Simulation summary

formula; case; functional; remark; result
cell of 16 CaO formula units in the NaCl structure with 8 Be substituting for Ca; one quasi-random cell, stress-free, space group P1; r2SCAN+rVV10; "not checked against measurements; the rock-salt cell is probably only metastable; the rock-salt cell is partly reconstructed"; "effective coordination number (ECoN) of Ca 5.3; maximum displacement d_max of Ca from its ideal site 1.10 Å; maximum displacement d_max of O from its ideal site 1.25 Å"
monoclinic HfO2, space group P21/c, with Ca on 3.12% and Mo on 3.12% of cation sites; stress-free, one quasi-random Hf30CaMoO64 cell; r2SCAN+rVV10; -; "Ca effective coordination number 6.7; average bond length of Ca 2.279 Å; Hf effective coordination number 6.7; average bond length of Hf 2.124 Å; Mo effective coordination number 6.0; average bond length of Mo 1.962 Å"